| Crystal | Symmetry | Case | Method | Remark | Result |
|---|---|---|---|---|---|
| amorphous indium gallium zinc oxide with an atomic ratio of In:Ga:Zn = 2:1:3 | - | Zn atom (neighbours O at 1.87, 1.98, 1.98 and 2.06 Å; nearest metal Zn at 2.60 Å; 4.36 Å from the defect) at interstitial H (charge 0; as H on metal; nearest metals Zn at 1.7 Å, Zn at 1.8 Å, Zn at 2.1 Å, Zn at 3.5 Å and Ga at 3.5 Å) | LAK on r²SCAN geometries | a learned potential made the glass; the structure isn't a minimum in HSE06; this form is never the stable one in HSE06 | net s spin on the atom (in its PAW sphere) -0.007 electrons; net p spin on the atom (in its PAW sphere) -0.003 electrons; net d spin on the atom (in its PAW sphere) 0.047 electrons |
| Hf(MeCp)2Me(OMe) adsorbed on bare Co(0001) | - | molecular adsorption, coverage 0.68 nm⁻² | r²SCAN+rVV10 | at best metastable, as a reacted form is lower in r2SCAN+rVV10 | deformation energy of the surface 0.04 eV; deformation energy of the adsorbate 1.35 eV; interaction energy of the deformed adsorbate and surface -3.00 eV; nonlocal dispersion term of the adsorption energy -0.90 eV |
| H-Si(111) surface with each top Si atom singly terminated | - | etch step (*Si)SiI3 + HCl(g) → *SiH + SiI3Cl(g) (HCl breaking the last Si-Si back bond), simulation cell of 1.15 nm² | transition-state theory on RPBE//r²SCAN+rVV10 | r2SCAN+rVV10 missed its lab check on barriers; a lower path may exist | log10 of the rate of crossing the barrier in s⁻¹ (from the gas at 1 Torr, per free site, 25 °C) -36.6; log10 of the rate of crossing the barrier in s⁻¹ (from the gas at 1 Torr, per free site, 250 °C) -19.7; log10 of the rate of crossing the barrier in s⁻¹ (from the gas at 1 Torr, per free site, 600 °C) -10.5 |
| La-substituted wurtzite Al0.75Sc0.25N (12.5% cation-site substitution) | - | fully relaxed, single Al30Sc12La6N48 SQS | PBEsol | the same calculation in r2SCAN+rVV10 missed its lab check | optical permittivity perpendicular to c 6.00; optical permittivity along c 6.21 |
| cubic AlAs | F-43m | CTB on (111), rotational twin, free-electron concentration 2×10²⁰ cm⁻³ | r2SCAN | - | expansion normal to the fault 0.01 Å |
| clean TiN(100) surface | - | inhibitor layer of butyl(dimethylamino)dimethylsilane (bound by SiMe2(nBu)(NMe2) → SiC8H20N* + ½ H2), A = 1.78 nm², θ = 0.6 molecules nm⁻² | r²SCAN+rVV10 | this layer may not form | work function 2.67 eV |
| the reaction BH2OC(CH3)(CHC(CH3)(O))* → BHOC(CH3)(CHC(CH3)(O))* + H* on Rh(211) | - | - | RPBE//rev-vdW-DF2 | - | activation barrier from the adsorbed reactant 0.26 eV; energy of the transition state relative to the gas-phase reactant -0.21 eV |
| anatase (TiO2) | - | H_i, q = +1 | r2SCAN | such values missed their lab check | initial-state O 1s binding-energy shift from the perfect crystal (mean over 2 atoms 3.2 Å from the defect's centre) 0.06 eV; initial-state O 1s binding-energy shift from the perfect crystal (one atom 3.7 Å from the defect's centre) 0.14 eV; initial-state O 1s binding-energy shift from the perfect crystal (mean over 2 atoms 4.0 Å from the defect's centre) 0.25 eV; initial-state O 1s binding-energy shift from the perfect crystal (one atom 4.4 Å from the defect's centre) 0.24 eV |
| cubic Mo | Im-3m | H adatom on the (110) surface, H bound to 2 terrace Mo midway between steps, H–H spacing 8.1 Å parallel to the steps, which run along [1-11] between 11.5 Å terraces on non-reconstructed vicinal (5 4 -1) | PBEsol | not checked against measurements; on a coarse k-mesh; may be a saddle | energy above its best site in the terrace's middle 0.16 eV |
| trigonal YOF | - | Ru_i | HSE06 | a lower state may be missing; this method missed its lab check | lowest stable charge -2 e |
| diffusion of the Al self-interstitial along the metastable form of the coincidence interface of Al-terminated θ-CuAl2(001) with Ta-terminated WC-type TaN(0001) | - | 3:15 lattice match, 15° rotation, strains of 0.1% and -3.7% in TaN | RPBE | the same calculation in r2SCAN missed its lab check; an idealized interface; the defect's lowest form includes an antisite, and might come apart; the clean interface may be only metastable | migration barrier (along [010]) 0.98 eV; migration barrier (along [-100]) 0.98 eV; migration barrier in the easiest direction minus the bulk's 0.26 eV; migration barrier in the easiest direction minus the bulk's, plus the segregation energy -1.31 eV |
| rearranged F-bearing amorphous HfO2 surface at an adsorbed HF coverage of 5.0 nm⁻² | - | surface area of 1.20 nm² per cell | r²SCAN+rVV10 | a rebuilt layer, which a real surface needn't reach; one patch of a glass that a learned potential made | shift of the vacuum level from the unmodified surface (against the potential deep in the slab) -0.09 eV |